DFT results

CdHfK2Se4 (space group P2/m, no. 10); r2SCAN+rVV10; hole effective mass along b: 0.24 m_0; hole eff. mass (4° from a): 1.1 m_0; hole effective mass at 4 degrees from the direction perpendicular to the ab plane: 4.8 m_0
Mn3Nb2Zr (space group P4/mmm, no. 123); r2SCAN; zirconium 4d density of states at the Fermi energy per eV per zirconium atom: 0.84; niobium 4d density of states at the Fermi energy per eV per niobium atom: 0.68; manganese 3d density of states at the Fermi energy per eV per manganese atom: 0.68
C6H4LiNO3 (space group C2/c); r2SCAN+rVV10; elastic modulus c46: 0.2 GPa
V3W (space group P4/mmm); r2SCAN; absorption cross section per particle volume (C_abs/V) for a small sphere immersed in water, 400 to 700 nm: 11 μm²/μm³; absorption cross section per particle volume (C_abs/V) for a small sphere immersed in water, 700 to 1350 nm: 5.2 μm²/μm³
HgI6Tl2U (space group P1, no. 1); r2SCAN+U; U-site μ_spin magnitude (incl. SOC): 1.94 μ_B; net spin moment with SOC: 1.92 μB per formula unit
AsBr6Cs2Li (space group Fm-3m, no. 225); HSE06; theoretical minimum direct band gap: 3.46 eV; bandgap calculated with spin–orbit coupling (SOC): 2.96 eV
TiNiRhAu (space group Pmmm); r2SCAN; E_form: -0.51 eV/atom
CaRu2Ge2 (space group Fddd); r2SCAN; magnitude of e²qQ/h at the Ru site: 102 MHz; max. NQR freq. (Ru): 30.7 MHz; main component V_zz of the EFG tensor at Ge: 17.9 ×10²¹ V/m²; electric field gradient asymmetry η at the germanium nucleus: 0.64; magnitude of e²qQ/h at the Ge site: 84.9 MHz; max. NQR freq. (Ge): 13.7 MHz
Sr2AgBiO6 (space group P21/c); r2SCAN; theoretical minimum direct band gap: 1.56 eV; bandgap calculated with spin–orbit coupling (SOC): 1.52 eV
Cs3ClF6 (space group Immm); r2SCAN; E(VB) − E(VB−1): 0.00 eV
TlSrMoF6 (space group P-31c); HSE06; theoretical minimum direct band gap: 4.09 eV
Sr2CaBi2 (space group Ibam); r2SCAN+rVV10; E_form: -1.04 eV/atom
Rb3Ca2I2Cl5 (space group I4/mmm); r2SCAN+SOC; r²SCAN energy gap with spin-orbit interaction: 4.59 eV
Ca2Cu2Ge2La (space group R-3m, no. 166); r2SCAN+rVV10; average Bader charge of Ca: 1.05 e; average Bader charge of La: 1.53 e; average Bader charge of Cu: -0.54 e; average Bader charge of Ge: -1.27 e
CrF3Ga (space group P-1, no. 2); r2SCAN+U+rVV10; electron effective mass parallel to the layers: 0.40 m_0; electron density-of-states effective mass: 2.5 m_0; effective conduction band density of states (300 K): 9.7e+19 cm⁻³; energy distance to the next-lowest conduction band with the same spin orientation: 0.47 eV; effective mass (holes): 0.56 m_0; in-plane effective mass of holes: 0.39 m_0
NiRhY3 (space group P2_1/m, no. 11); r2SCAN; bulk resistivity times mean free path along the axis where the product is largest: 30.0 ×10⁻¹⁶ Ω m²
C2H10MoN2O10S2 (space group C2/c, no. 15); r2SCAN+U+rVV10; pressure derivative of the band gap: -26.5 meV/GPa; theoretical V(dE_g/dV): 0.75 eV; theoretical a_V (lowest direct gap): 0.71 eV; inverse volume compressibility: 28.2 GPa
NbTa2Zn (space group P2_1/m, no. 11); r2SCAN; B_0: 170 GPa
Cs2FH5Si (space group I4mm, no. 107); r2SCAN; mean Bader atomic volume of cesium: 36.5 Å^3; mean Bader atomic volume of silicon: 4.1 Å^3; mean Bader atomic volume of hydrogen: 12.0 Å^3; mean Bader atomic volume of fluorine: 15.6 Å^3
ErAuPb (space group F-43m); r2SCAN; Er 5d PDOS per atom integrated over occupied states: 2.1; E_F-referenced center of mass of the occupied Er 5d partial DOS: -2.99 eV; Au 5d PDOS per atom integrated over occupied states: 9.5; E_F-referenced center of mass of the occupied Au 5d partial DOS: -5.66 eV; Pb 6s PDOS per atom integrated over occupied states: 1.6; E_F-referenced center of mass of the occupied Pb 6s partial DOS: -9.26 eV
Al7Fe5Sc6 (space group P6_3/mcm, no. 193); r2SCAN; average Bader charge of Sc: 1.44 e; average Bader charge of Fe: -1.69 e; average Bader charge of Al: -0.03 e
BiK3Pm2Se6 (space group C2/m, no. 12); r2SCAN+rVV10; E_form: -1.67 eV/atom
AgBaGdPo3 (space group Cmcm, no. 63); r2SCAN+rVV10; E_form: -1.22 eV/atom
CuIn2Rh3 (space group P4/mmm, no. 123); r2SCAN; G: 73.3 GPa; Young's modulus of elasticity: 194 GPa; ν: 0.32; mass density: 11 g/cm3; inverse volume compressibility: 183 GPa; Ranganathan–Ostoja-Starzewski anisotropy index: 0.80